Compound	Theory	Remark	Result
Σ3 [1-10] symmetric tilt GB with (111) boundary plane in fcc Cu	RPBE	the same calculation in r2SCAN missed its lab check; sensitive to the k-points	specific grain boundary energy 0.019 J m-2
Σ83(119)[1-10] symmetric tilt grain boundary in fcc aluminum	PBEsol	the same calculation in r2SCAN missed its lab check	specific grain boundary energy 0.482 J m-2
Σ83 (119)[1-10] symmetric tilt grain boundary in rock-salt TiC	r2SCAN	not checked against measurements; a lower structure may exist	specific grain boundary energy 2.051 J m-2; grain boundary expansion (excess volume per unit area) 0.50 angstrom
(42-63) twin boundary of TaN in its WC-type structure	PBEsol	not checked against measurements; a lower structure may exist	specific grain boundary energy 3.187 J m-2
the Σ5 (001) twist grain boundary in diamond-cubic C	HSE06	not checked against measurements	specific grain boundary energy 4.996 J m-2
(11-21)/(11-21) symmetric tilt interface with common [1-100] axis between two grains of hcp Os	PBEsol	the same calculation in r2SCAN missed its lab check	specific grain boundary energy 1.322 J m-2
Σ3 (22-1)/(001)[1-10] asymmetric tilt grain boundary in L12 Al3Sc	r2SCAN	not checked against measurements	interfacial energy of the grain boundary 0.881 J m-2; V_exc per unit area 0.27 angstrom
(11-27)/(11-27) symmetric tilt interface with common [1-100] axis between two grains of hcp Hf	RPBE	the same calculation in r2SCAN missed its lab check; may depend on the cell's size	specific grain boundary energy 0.897 J m-2
the Σ37 (610)[001] symmetric tilt grain boundary in rock-salt MgO	PBEsol	not checked against measurements	specific grain boundary energy 1.549 J m-2
Σ37 (610)[001] symmetric tilt grain boundary in bcc Mo	RPBE	the same calculation in r2SCAN missed its lab check	specific grain boundary energy 1.699 J m-2
the Σ3 (22-1)/(001)[1-10] asymmetric tilt grain boundary in rock-salt TiN	RPBE	not checked against measurements	specific grain boundary energy 1.938 J m-2
Σ3 (111)[1-10] symmetric tilt grain boundary in bcc Nb	r2SCAN	this method missed its lab check; a lower structure of the clean boundary exists	interfacial energy of the grain boundary 1.384 J m-2; V_exc per unit area 0.11 angstrom
the Σ61 (954)[-111] symmetric tilt grain boundary in bcc Ta	RPBE	the same calculation in r2SCAN missed its lab check; may depend on the cell's size	specific grain boundary energy 0.754 J m-2
Σ3 (771)/(113) asymmetric tilt boundary with a [1-10] tilt axis in diamond-structured Si	HSE06	not checked against measurements	specific grain boundary energy 0.404 J m-2
(410)[001] symmetric tilt CSL boundary (Σ = 17) in B1-phase HfN	PBEsol	not checked against measurements	specific grain boundary energy 2.307 J m-2
the (32-51) twin boundary in WC-type WC	RPBE	not checked against measurements; a lower structure may exist	specific grain boundary energy 3.864 J m-2
Σ51 (117)/[1-10] symmetric tilt boundary of FCC Rh	PBEsol	the same calculation in r2SCAN missed its lab check	specific grain boundary energy 1.575 J m-2
(211) twin boundary in rutile TiO2	HSE06	not checked against measurements; may depend on the cell's size	specific grain boundary energy 0.685 J m-2
(114)[1-10] symmetric tilt grain boundary in θ-CuAl2	RPBE	not checked against measurements; sensitive to the k-points	specific grain boundary energy 0.193 J m-2
the Σ19 (532)[-111] symmetric tilt grain boundary in diamond-cubic Ge	HSE06	not checked against measurements; a lower structure may exist; may depend on the cell's size	specific grain boundary energy 0.742 J m-2
Σ3 (11-1)/(-1-15)[1-10] asymmetric tilt grain boundary in fluorite NiSi2	PBEsol	not checked against measurements	specific grain boundary energy 0.544 J m-2
Σ29 (423)[11-2] symmetric tilt grain boundary in fluorite CoSi2	r2SCAN	not checked against measurements	interfacial energy of the grain boundary 1.323 J m-2; V_exc per unit area 0.23 angstrom
asymmetric 46.4° grain boundary (12 -11 5)/(16 -3 -5) (Σ29) in CsCl-type NiAl	PBEsol	not checked against measurements	interfacial energy of the grain boundary 1.2 J m-2
hcp Zr bicrystal boundary of symmetric tilt type, GB plane (30-32), tilt axis [1-210]	r2SCAN	this method missed its lab check; a lower structure may exist; may depend on the cell's size	interfacial energy of the grain boundary 0.545 J m-2; V_exc per unit area -0.01 angstrom